Relaxed structures from a DFT study of the reaction Pt(CH3)2(CO)2* → Pt(CH3)(CO)2* + CH3* on Si-terminated PtSi(011) (axes b < a < c) precovered with 15.8 Si per nm²

They can include metastable forms and reference structures, such as a clean host or a free molecule. Learned potentials proposed many of the starting structures, and made any amorphous part.

A slab (Pt48Si73), relaxed in rev-vdW-DF2 with the first 48 atoms held:
121
Lattice="13.2958 0 0 -5.9615 11.8844 0 0 0 30" pbc="T T F"
Si 6.135 1.099 6
Si 12.101 1.52 6
Si 1.321 4.07 6
Si 7.286 4.491 6
Si -3.494 7.041 6
Si 2.472 7.462 6
Si 4.988 10.012 6
Si -2.342 10.433 6
Pt 3.877 0.831 6.859
Pt 8.06 2.352 6.859
Pt -0.938 3.802 6.859
Pt 3.245 5.323 6.859
Pt 7.544 6.773 6.859
Pt -1.569 8.294 6.859
Pt 2.729 9.744 6.859
Pt 6.912 11.265 6.859
Pt 10.164 0.376 7.21
Pt 1.167 1.826 7.21
Pt 5.35 3.347 7.21
Pt 9.648 4.797 7.21
Pt 0.535 6.318 7.21
Pt 4.834 7.768 7.21
Pt -4.279 9.289 7.21
Pt 0.019 10.739 7.21
Si 7.906 0.108 8.069
Si 10.422 2.658 8.069
Si 3.091 3.079 8.069
Si 5.607 5.629 8.069
Si -1.723 6.051 8.069
Si 0.793 8.601 8.069
Si 6.758 9.022 8.069
Si -4.021 11.572 8.069
Si 4.608 0.151 9.099
Si 7.124 2.701 9.099
Si -0.206 3.122 9.099
Si 2.31 5.672 9.099
Si 8.275 6.093 9.099
Si -2.505 8.643 9.099
Si 3.461 9.065 9.099
Si 5.977 11.615 9.099
Pt 0.567 0.984 9.958
Pt 4.866 2.433 9.958
Pt 9.049 3.955 9.958
Pt 0.051 5.405 9.958
Pt 4.234 6.926 9.958
Pt 8.533 8.376 9.958
Pt -0.58 9.897 9.958
Pt 3.719 11.347 9.958
Pt 6.951 0.449 10.291
Pt 11.162 1.949 10.315
Pt 2.114 3.41 10.296
Pt 6.334 4.913 10.328
Pt -2.693 6.374 10.291
Pt 1.52 7.899 10.32
Pt 5.806 9.341 10.317
Pt -3.302 10.863 10.294
Si 2.893 1.29 11.1
Si 8.907 1.692 11.092
Si -1.916 4.257 11.125
Si 4.08 4.655 11.108
Si -0.74 7.624 11.121
Si 1.764 10.197 11.117
Si 7.737 10.601 11.109
Si 6.578 7.203 11.161
Si -0.393 1.285 12.235
Si 0.718 4.68 12.24
Si 3.284 7.205 12.229
Si 9.281 7.631 12.211
Si -1.56 10.22 12.175
Si 4.395 10.587 12.219
Si 5.54 1.784 12.258
Si 8.088 4.276 12.265
Pt 0.358 11.452 13.008
Pt 10.612 0.971 13.103
Pt 1.518 2.601 13.133
Pt 10.058 5.506 13.138
Pt 0.961 6.923 13.106
Pt 5.195 8.427 13.138
Pt -3.824 9.916 13.076
Pt 3.579 0.511 13.262
Pt 7.89 1.957 13.256
Pt -1.218 3.459 13.323
Pt 5.908 4 13.339
Pt 3.087 5.002 13.283
Pt -1.707 8.006 13.306
Pt 2.477 9.386 13.295
Pt 6.715 10.87 13.305
Pt 7.381 6.519 13.383
Si 3.806 2.804 14.113
Si 1.277 0.279 14.175
Si 9.774 3.208 14.212
Si -0.997 5.78 14.211
Si 5.09 6.138 14.197
Si 7.617 8.771 14.2
Si 0.174 9.316 14.195
Si 2.713 11.684 14.21
Si -0.305 11.776 15.408
Si 10.938 0.5 15.611
Si 0.963 2.117 15.627
Si 1.121 6.459 15.625
Si 4.391 8.592 15.567
Si -3.421 9.66 15.599
Si 7.32 1.581 15.73
Si 11.949 2.642 15.717
Si 10.058 5.569 15.702
Si 6.073 10.248 15.74
Si 2.037 8.677 15.795
Si -2.64 11.861 15.815
Si 6.185 3.659 15.888
Si 2.983 5.083 15.855
Si 7.918 6.646 15.889
Si -1.538 8.288 15.896
Si 3.936 3.006 16.426
Si 4.78 6.47 16.522
Si 9.809 3.36 16.622
Si 2.861 11.799 16.614
Si -1.031 6.112 16.73
Si 7.908 8.947 16.684
Si 0.167 9.817 16.669
Si 2.455 1.49 17.433
Si 6.698 5.381 17.458
